Within optB88-vdW//r2SCAN+rVV10, the reaction Mo(C6H6)2 → C12H11Mo* + H* (by C-H scission) at a full inhibitor layer of acetylacetone (enol) (bound by Hacac → C5H7O2* + ½ H2; 2.7 per nm²), less one molecule per cell, on clean W(110) (1.48 nm² surface unit cell) (remark: not checked against measurements; a spectator ligand has slipped on or left its metal; a structure isn't fully relaxed; other bonds change too) is found to have an ETS relative to the separated reactants of -1.23 eV, a transition-state destabilization by the inhibitor (positive if raised), inhibited minus uninhibited surface at their respective best sites of 1.64 eV and a reaction energy before product desorption, relative to the separated reactants of -2.03 eV.

Within ωB97M-V//r2SCAN+rVV10, the reaction O-H* + WF6 → O-WF5* + HF at a full inhibitor layer of acetic acid (bound by AcOH + OH* → C2H3O2* + H2O; 3.4 per nm²) on a-SiO2 (4.1 OH/nm²) (1.45 nm² surface unit cell) (remark: not checked against measurements; one patch of a glass that a learned potential made; the slab has a lower form) is found to have an ETS relative to the separated reactants of 1.55 eV, an activation barrier relative to the adsorbed state of 1.98 eV, a transition-state destabilization by the inhibitor (positive if raised), inhibited minus uninhibited surface at their respective best sites of 1.45 eV, a reaction energy before product desorption, relative to the separated reactants of 0.57 eV and a reaction energy from the separated reactants to the separated products of 0.86 eV.

Within rev-vdW-DF2//r2SCAN+rVV10, the reaction H2 → H* + H* on clean Ru(0001) (1.01 nm² surface unit cell) (remark: r2SCAN+rVV10 missed its lab check on barriers) is found to have an ETS relative to the separated reactants of -0.48 eV.

The reaction O-[C2H6ClSi]* + MoCl5 → O-MoCl4* + [C2H6ClSi]Cl at a full inhibitor layer of dichlorodimethylsilane (bound by SiMe2Cl2 + H* → SiC2H6Cl* + HCl; 3.6 per nm²) on a-Al2O3 (7.2 OH/nm²) (1.11 nm² surface unit cell) was studied in rev-vdW-DF2//r2SCAN+rVV10 (remark: not checked against measurements; from a constrained structure, not a true saddle; one patch of a glass that a learned potential made; the slab has a lower form), where its ETS relative to the separated reactants equals 2.93 eV and its activation barrier relative to the adsorbed state equals 3.40 eV.

Within HSE06-D3(BJ)//r2SCAN+rVV10, the reaction Ru(tmm)(CO)3 → Ru(tmm)(CO)2* + CO (Ru(tmm)(CO)3 = tricarbonyl(trimethylenemethane)ruthenium) at a full inhibitor layer of acetylacetone (enol) (bound by Hacac + NH2* → C5H7O2* + NH3; 3.4 per nm²), less one molecule per cell, on amorphous Si3N4 surface with 4.3 NH2 nm⁻² and 4.3 NH nm⁻² (1.16 nm² surface unit cell) (remark: not checked against measurements; from a constrained structure, not a true saddle; its edge-sharing tetrahedra may be unusually reactive; one patch of a glass that a learned potential made; the slab has a lower form) is found to have an ETS relative to the separated reactants of 1.39 eV, an activation barrier relative to the adsorbed state of 1.98 eV and a transition-state destabilization by the inhibitor (positive if raised), inhibited minus uninhibited surface at their respective best sites of 0.55 eV.